{"formula": "orthorhombic Th3Co3Sn2Pb", "sg": "Amm2", "xc": "r²SCAN", "mean interatomic distance between lead and its 12 nearest neighbouring atoms [Å]": 3.161}